PBEsol run on 6H-silicon carbide, neutral C_Si (site 1 of 3), 48-atom supercell, C-rich conditions finished: defect formation energy = 3.25 eV
revPBE run on alpha-calcium fluoride, neutral V_Ca, 24-atom supercell, Ca-rich conditions finished: defect formation energy = 13.44 eV
vdW-DF-cx run on RuIrBr₆ (P3̄1m, #162), neutral Brᵢ, 24 atoms per supercell, pure elements as reference (remark: doubtful: it includes the strain energy of another functional's geometry) finished: defect formation energy = 1.03 eV
PBE run on ordered Sn₀.₅Si₀.₅C (P6₃mc, #186), neutral Siᵢ, 32 atoms per supercell, pure elements as reference finished: defect formation energy = 6.22 eV
r²SCAN run on ordered Cd₀.₅Zn₀.₅Te (P1, #1), neutral Cuᵢ, 32 atoms per supercell, pure elements as reference (remark: doubtful) finished: defect formation energy = 2.29 eV
PET-OMat-S (machine-learned potential) run on ordered AlAs₀.₇₅Sb₀.₂₅ (Cm, #8), neutral Sbᵢ, (101̄0) biaxial strain ε = +1.2% (indexed on the ordered crystal's axes), 32 atoms per cell, elemental reference states (remark: doubtful) finished: defect formation energy = 3.37 eV
PBE+D3(BJ) run on InAl₂P₂As (Imm2, #44), neutral As_In, 30 atoms per supercell, pure elements as reference (remark: doubtful: it includes the strain energy of another functional's geometry) finished: defect formation energy = 1.62 eV
optB88-vdW run on ordered WS₁.₅Se₀.₅ (R3m, #160), neutral V_W (next to 6 S), 24 atoms per supercell, pure elements as reference (remark: doubtful: it includes the strain energy of another functional's geometry) finished: defect formation energy = 5.85 eV
r²SCAN run on ScAlN2 (Pna21), neutral Al vacancy, 32-atom cell, from the pure elements finished: defect formation energy = 9.55 eV
LDA run on ordered Ga₀.₇₅Al₀.₂₅As₀.₇₅Sb₀.₂₅ (Pm, #6), neutral Sb_Ga (next to 4 As), 32 atoms per supercell, pure elements as reference (remark: doubtful: it includes the strain energy of another functional's geometry) finished: defect formation energy = 1.66 eV
MACE-MPA-0 (machine-learned potential) run on ordered Si₀.₅Ge₀.₅ (P3m1, #156), neutral Geᵢ, 32-atom supercell, Ge-rich conditions finished: defect formation energy = 2.65 eV
PET-MAD-S 1.6 (machine-learned potential) run on NbW₃S₅Se₃ (Cm, #8), neutral Se_S (site 2 of 5), 24 atoms per supercell, pure elements as reference (remark: doubtful: it includes the strain energy of another functional's geometry) finished: defect formation energy = 0.58 eV
LDA run on SrMg4Ti (P-6m2), neutral Ti-on-Mg antisite (next to 6 Mg), 36-atom cell, from the pure elements finished: defect formation energy = 1.65 eV
LDA run on WAl₅ (P6₃22, #182), neutral V_Al (site 1 of 3), 48-atom supercell, W-rich conditions (remark: doubtful) finished: defect formation energy = 1.62 eV
rev-vdW-DF2 run on GeSi3 (Pmm2), neutral Si vacancy (site 3 of 3), under +1% of biaxial strain in the (100) plane ({110} on the underlying cubic axes), 32-atom cell, Si-rich (remark: doubtful: it includes the strain energy of another functional's geometry) finished: defect formation energy = 2.98 eV
PBEsol run on GaScO3 (R32), neutral Sc vacancy, 40-atom cell, from the pure elements finished: defect formation energy = 12.88 eV